First-principles data

tetragonal Rh2NiCr in #123 by DFT-PBEsol => volume 12.4 Å³ per atom
rhombohedral NbRuO4 in #166, Nb_{Ru}^0 center, 24-atom supercell, elemental reference states by MS-B86bl (remark: doubtful: it includes the strain energy of another functional's geometry) => formation energy -4.49 eV
Nb2NiAl3 in P63/mmc by PET-OMat-S (machine-learned potential) => elastic constant C44 106.6 GPa, Poisson's ratio (Hill average) 0.213, longitudinal speed of sound in a polycrystal 7.012 km/s, transverse speed of sound in a polycrystal 4.233 km/s, elastic Debye temperature 564.9 K
rhombohedral Fe6ScGe4 in #166 by DFT-PBEsol (remark: not the ground state) => transverse speed of sound in a polycrystal 3.100 km/s, elastic Debye temperature 442.4 K
Pt5Sn in Cmmm, neutral Pt vacancy (site 1 of 3), 36-atom cell, Sn-rich by MACE-MPA-0 (machine-learned potential) => formation energy -0.06 eV
tetragonal NbHf4N4 in #87, Vac_{Nb}^0 center, supercell size: 36 atoms by r²SCAN-L => density of states within about 0.4 eV of the Fermi level 0.302 states/eV per atom
tetragonal In2MgPo4(101) surface in #121, 11.4 Å thick film by DFT (LDA) => ionization potential 4.87 eV
monoclinic ZnCsBr3(001) surface in #12, 11.6 Å thick film by DFT-HSE06 => ionization potential 7.24 eV
PtSSe in P3m1 by DFT (LDA) => density of states within about 0.4 eV of the Fermi level 0.177 states/eV per atom
cubic AlCuCoRu in #216, Ni_{Ru} center, 1 out of 8 by DFT-PBEsol => density of states within about 0.4 eV of the Fermi level 1.092 states/eV per atom, spin polarisation near the Fermi level -35.69 %, largest spin moment on one atom 1.153 μB
alpha-Ga2O3(0001) surface, 4.5 Å thick film by HSE06@PBE => ionization potential 7.33 eV
hexagonal AlCrHfC in #187, Al_{i}^0 center, supercell size: 32 atoms by rev-vdW-DF2 => density of states within about 0.4 eV of the Fermi level 0.555 states/eV per atom, spin polarisation near the Fermi level 19.54 %, largest spin moment on one atom 1.635 μB